Calculated properties

Task: estimate the GGA-PBEsol result for zinc cadmium tantalum nitride (Zn3CdTa2N6) (No. 5).
Answer: ρ 8.778 g/cm^3, average nearest-neighbor distance 1.993 Å, lattice parameter a 5.171 Å, lattice constant b 10.65 Å, lattice parameter c 5.213 Å and angle β between the conventional lattice vectors a and c 95.99 degrees

Q: What does HSE give for Ga8Cd2P8SeS (No. 6)?
A: The ρ is 4.416 g/cm^3, the average nearest-neighbor distance is 2.383 Å, the lattice parameter a is 6.757 Å, the lattice constant b is 3.903 Å, the lattice parameter c is 16.43 Å and the angle β between the conventional lattice vectors a and c is 97.87 degrees.

Q: What does r²SCAN give for titanium cobalt iridium germanide (Ti4Co3IrGe4) (No. 6)?
A: The ρ is 8.412 g/cm^3, the average nearest-neighbor distance is 2.449 Å, the lattice parameter a is 6.229 Å, the lattice constant b is 3.805 Å, the lattice parameter c is 7.089 Å and the angle β between the conventional lattice vectors a and c is 90.29 degrees.

Task: estimate the r²SCAN result for ZrNb3Ru intermetallic (No. 160).
Answer: ρ 8.898 g/cm^3, average nearest-neighbor distance 2.761 Å, lattice parameter a 4.649 Å, lattice parameter c 14.09 Å, mean separation ⟨d⟩ between zirconium and its 4 closest neighbors 2.799 Å and mean separation ⟨d⟩ between niobium and its 4 closest neighbors 2.799 Å

Task: estimate the r²SCAN result for Ti2Co3IrPt2 intermetallic (No. 12) (remark: doubtful).
Answer: ρ 13.15 g/cm^3, average nearest-neighbor distance 2.659 Å, lattice parameter a 9.186 Å, lattice constant b 5.360 Å, lattice parameter c 5.330 Å and angle β between the conventional lattice vectors a and c 124.6 degrees

Task: estimate the HSE result for Hg3Zn5Mg2S6Se4 (No. 5).
Answer: ρ 5.263 g/cm^3, average nearest-neighbor distance 2.433 Å, lattice parameter a 5.722 Å, lattice constant b 28.56 Å, lattice parameter c 5.736 Å and angle β between the conventional lattice vectors a and c 90.02 degrees

Q: What does GGA-PBEsol give for AgAu3Sb (C2/c)?
A: The ρ is 14.84 g/cm^3, the average nearest-neighbor distance is 2.911 Å and the mean separation ⟨d⟩ between antimony and its 12 closest neighbors is 2.972 Å.

Q: What does r²SCAN give for La2Cu5PdNi4 (Cmmm)?
A: The ρ is 8.624 g/cm^3, the average nearest-neighbor distance is 2.543 Å, the lattice parameter a is 4.956 Å, the lattice constant b is 8.920 Å, the lattice parameter c is 8.161 Å and the mean separation ⟨d⟩ between palladium and its 8 closest neighbors is 2.577 Å.

Q: What does r²SCAN give for tantalum titanium niobium germanide (TaTiNb4Ge4) (No. 83)?
A: The ρ is 8.962 g/cm^3, the average nearest-neighbor distance is 2.598 Å, the lattice parameter a is 6.806 Å, the lattice parameter c is 3.564 Å, the mean separation ⟨d⟩ between titanium and its 4 closest neighbors is 2.623 Å and the mean separation ⟨d⟩ between tantalum and its 4 closest neighbors is 2.692 Å.

Task: estimate the r2SCAN+D3(BJ) result for BiCa2SbSe4F2 (No. 74).
Answer: ρ 5.534 g/cm^3, average nearest-neighbor distance 2.561 Å, lattice parameter a 5.661 Å, lattice constant b 5.665 Å, lattice parameter c 28.62 Å and mean separation ⟨d⟩ between bismuth and its 5 closest neighbors 2.829 Å

Q: What does HSE give for Sr2SiGeH12 (No. 166)?
A: The ρ is 2.967 g/cm^3, the average nearest-neighbor distance is 1.741 Å, the lattice parameter a is 6.681 Å, the lattice parameter c is 12.51 Å, the mean separation ⟨d⟩ between germanium and its 6 closest neighbors is 1.669 Å and the mean separation ⟨d⟩ between silicon and its 6 closest neighbors is 1.593 Å.

Q: What does HSE give for Na2InRhSe4 (P2/m)?
A: The ρ is 5.416 g/cm^3, the average nearest-neighbor distance is 2.677 Å, the mean separation ⟨d⟩ between rhodium and its 6 closest neighbors is 2.538 Å and the mean separation ⟨d⟩ between indium and its 6 closest neighbors is 2.729 Å.

Q: What does GGA-PBEsol give for Fe2Ru3Co4Ni intermetallic (No. 6)?
A: The ρ is 10.34 g/cm^3, the average nearest-neighbor distance is 2.408 Å, the lattice parameter a is 6.514 Å, the lattice constant b is 2.630 Å, the lattice parameter c is 6.653 Å and the angle β between the conventional lattice vectors a and c is 92.25 degrees.

Q: What does HSE give for chalcopyrite BeSiAs2?
A: The ρ is 4.116 g/cm^3, the average nearest-neighbor distance is 2.279 Å, the lattice parameter a is 5.326 Å, the lattice parameter c is 10.63 Å and the mean separation ⟨d⟩ between arsenic and its 4 closest neighbors is 2.306 Å.

Task: estimate the HSE result for strontium calcium silicide (SrCa3Si2) (No. 26).
Answer: ρ 2.508 g/cm^3, average nearest-neighbor distance 3.062 Å, lattice parameter a 4.878 Å, lattice constant b 9.075 Å, lattice parameter c 7.897 Å and mean separation ⟨d⟩ between silicon and its 9 closest neighbors 3.248 Å

Q: What does r²SCAN give for Zr6C2N3O (No. 12)?
A: The ρ is 7.005 g/cm^3, the average nearest-neighbor distance is 2.265 Å, the lattice parameter a is 5.663 Å, the lattice constant b is 9.831 Å, the lattice parameter c is 5.682 Å and the angle β between the conventional lattice vectors a and c is 109.4 degrees.

Q: What does GGA-PBEsol give for potassium lithium silver selenide (K4LiAg3Se4) (No. 121)?
A: The ρ is 4.469 g/cm^3, the average nearest-neighbor distance is 2.897 Å, the lattice parameter a is 6.282 Å, the lattice parameter c is 15.12 Å, the mean separation ⟨d⟩ between silver and its 4 closest neighbors is 2.744 Å and the mean separation ⟨d⟩ between lithium and its 4 closest neighbors is 2.679 Å.

Q: What does r²SCAN give for Ti2Ni intermetallic (No. 69)?
A: The ρ is 5.920 g/cm^3, the average nearest-neighbor distance is 2.604 Å and the mean separation ⟨d⟩ between nickel and its 8 closest neighbors is 2.605 Å.

Q: What does GGA-PBEsol give for Co11PbSi4 (Pm-3m)?
A: The ρ is 8.980 g/cm^3, the average nearest-neighbor distance is 2.387 Å, the lattice parameter a is 5.635 Å, the mean separation ⟨d⟩ between silicon and its 8 closest neighbors is 2.442 Å and the mean separation ⟨d⟩ between lead and its 8 closest neighbors is 2.548 Å.

Task: estimate the HSE result for Rb2ZrBr3Cl3 (Fmm2).
Answer: ρ 3.331 g/cm^3, average nearest-neighbor distance 2.802 Å, lattice parameter a 10.52 Å, lattice constant b 10.78 Å, lattice parameter c 10.70 Å and average distance from Br to the nearest atom 2.638 Å

Task: estimate the r²SCAN result for MgCd5Y8Ag2 intermetallic (No. 139).
Answer: ρ 6.127 g/cm^3, average nearest-neighbor distance 3.187 Å, lattice parameter a 5.236 Å, lattice parameter c 29.92 Å, mean separation ⟨d⟩ between magnesium and its 8 closest neighbors 3.254 Å and mean separation ⟨d⟩ between cadmium and its 8 closest neighbors 3.236 Å

Task: estimate the r²SCAN result for Yb4Ni8Sn3Pb (P4/mmm).
Answer: ρ 10.48 g/cm^3, average nearest-neighbor distance 2.680 Å, mean separation ⟨d⟩ between tin and its 8 closest neighbors 2.647 Å and mean separation ⟨d⟩ between lead and its 8 closest neighbors 2.799 Å

Q: What does HSE give for LiNa4SbO5 (No. 8)?
A: The ρ is 3.559 g/cm^3, the average nearest-neighbor distance is 2.063 Å, the lattice parameter a is 10.69 Å, the lattice constant b is 4.266 Å, the lattice parameter c is 6.427 Å and the angle β between the conventional lattice vectors a and c is 106.9 degrees.

Task: estimate the GGA-PBEsol result for Mo2Co5Rh intermetallic (No. 38).
Answer: ρ 10.55 g/cm^3, average nearest-neighbor distance 2.486 Å, lattice parameter a 4.083 Å, lattice constant b 5.150 Å, lattice parameter c 8.828 Å and mean separation ⟨d⟩ between cobalt and its 12 closest neighbors 2.536 Å

Q: What does r²SCAN give for Hf4Zr8Ag3Au intermetallic (No. 139)?
A: The ρ is 9.564 g/cm^3, the average nearest-neighbor distance is 3.044 Å, the lattice parameter a is 6.394 Å, the lattice parameter c is 16.69 Å, the mean separation ⟨d⟩ between silver and its 12 closest neighbors is 3.081 Å and the mean separation ⟨d⟩ between gold and its 12 closest neighbors is 3.075 Å.

Task: estimate the GGA-PBEsol result for cesium iridium rhodium bromide (Cs4IrRhBr10) (No. 139).
Answer: ρ 4.702 g/cm^3, average nearest-neighbor distance 2.790 Å, lattice parameter a 10.58 Å, lattice parameter c 10.25 Å, mean separation ⟨d⟩ between rhodium and its 6 closest neighbors 2.512 Å and mean separation ⟨d⟩ between iridium and its 6 closest neighbors 2.503 Å

Q: What does r²SCAN give for ZrW2 intermetallic (No. 194)?
A: The ρ is 13.70 g/cm^3, the average nearest-neighbor distance is 2.822 Å, the lattice parameter a is 5.429 Å, the lattice parameter c is 8.713 Å and the mean separation ⟨d⟩ between zirconium and its 16 closest neighbors is 3.198 Å.
Experimentally, ZrW2 (Cu2Mg type, Fd-3m) has a density of 14.31 g/cm³.

Task: estimate the rev-vdW-DF2 result for Ga6InAlTe6Se2 (No. 8).
Answer: ρ 5.133 g/cm^3, average nearest-neighbor distance 2.564 Å, lattice parameter a 34.37 Å, lattice constant b 4.058 Å, lattice parameter c 7.030 Å and angle β between the conventional lattice vectors a and c 101.7 degrees

Task: estimate the r²SCAN result for SnIn2CdAs2P2 (No. 42).
Answer: ρ 5.172 g/cm^3, average nearest-neighbor distance 2.570 Å, lattice parameter a 8.508 Å, lattice constant b 8.515 Å, lattice parameter c 11.92 Å and mean separation ⟨d⟩ between arsenic and its 4 closest neighbors 2.630 Å

Task: estimate the GGA-PBEsol result for Ge4Sn4Se3STe4 (No. 6).
Answer: ρ 6.157 g/cm^3, average nearest-neighbor distance 2.831 Å, lattice parameter a 7.216 Å, lattice constant b 4.164 Å, lattice parameter c 14.07 Å and angle β between the conventional lattice vectors a and c 99.84 degrees

Task: estimate the GGA-PBEsol result for Zn2Mg2S3Se (Pmm2).
Answer: ρ 3.400 g/cm^3, average nearest-neighbor distance 2.380 Å, lattice parameter a 3.942 Å, lattice constant b 7.848 Å, lattice parameter c 5.597 Å and mean separation ⟨d⟩ between magnesium and its 4 closest neighbors 2.461 Å

Q: What does r²SCAN give for hafnium gold silicide (Hf2AuSi2) (No. 127)?
A: The ρ is 12.07 g/cm^3, the average nearest-neighbor distance is 2.523 Å, the lattice parameter a is 6.605 Å, the lattice parameter c is 3.850 Å and the mean separation ⟨d⟩ between gold and its 4 closest neighbors is 2.616 Å.